transition-state theory on HSE06-D3(BJ)//r²SCAN+rVV10 predicts that the reaction C3H9OSi* + H2O → C3H10OSi + OH* at a full inhibitor layer of methoxytrimethylsilane (bound by SiMe3(OMe) + H* → SiC3H9* + CH4O; 2.5 per nm²) on a-HfO₂ with a surface OH coverage of 6.7 per nm² (1.19 nm² cell, gas at 10 Pa) (remark: r2SCAN+rVV10 missed its lab check on layers' densities and losses; one patch of a glass that a learned potential made) has a log10(net TOF / s⁻¹) at 150 °C, without competing reactions of -1.7, a log10(net TOF / s⁻¹) at 250 °C, without competing reactions of -1.3, a log10(net TOF / s⁻¹) at 350 °C, without competing reactions of -1.1 and a log10(net TOF / s⁻¹) at 450 °C, without competing reactions of -0.8.